formula & symmetry & case & functional & remark & result \\
\hline
Pt4NiCu5 & P4/mmm & +1% biaxial strain in the (001) plane & TM & - & magnetic moment per atom 0.05 μB/atom \\
HgGeTe & Pmn21 & on the lattice of HgGeSe & r2SCAN meta-GGA & doubtful: it relaxed to a cell whose proportions differ from the given one's by over 8% & N(E) within ~0.2 eV of EF 0.218 states/eV per atom \\
ordered Mo0.5W0.5Co2Ni & Cmmm & -1.2% biaxial strain in the (010) plane & HSE06 hybrid DFT & - & volume per atom 11.1 Å³/atom \\
SrCu2O3 & Pmmn & -3% uniaxial strain along [001] & HSE06 hybrid DFT & - & calculated band gap 0.00 eV \\
CsCrSe2 & R-3m & - & GGA-PBEsol & - & magnetic moment per atom 0.75 μB/atom \\
Zr8V & I4/mmm & +1.5% biaxial strain in the (001) plane & PBEsol+DMFT & - & maximum long-time d-shell magnetic moment in the paramagnetic phase 1.714 μB; largest instantaneous d-electron local moment 2.464 μB \\
SrNb2S6 & P-31m & - & M06-SX & - & calculated band gap 2.12 eV \\
LiAuCl2 & R-3m & - & mBEEF & - & volume per atom 22.5 Å³/atom \\
UAuGa & P63/mmc & - & SevenNet-0 (machine-learned potential) & - & volume per atom 19.8 Å³/atom \\
Ca3SO6 & R-3 & - & WC & - & min. optical phonon freq. at Γ (imag. as negative) 113.6 cm^-1 \\
Fe2TeSeS2 & Pm & - & GGA-PBEsol & - & N(E) within ~0.2 eV of EF 0.227 states/eV per atom \\
LaIrBiO6 & P-31c & - & BLYP & - & magnetic moment per atom 0.11 μB/atom \\